Computed values

## Pb5Se2Te3 in R-3m
HISS results
theoretical minimum direct band gap: 1.049 eV